Si2ZnZr2 (No. 12)
functional: DFT (r2SCAN)
mean interband ε2 from 800 to 2500 nm: 38

SrCoCuGe2 (I-4m2)
functional: DFT (r2SCAN)
energy of formation: -0.35 eV per atom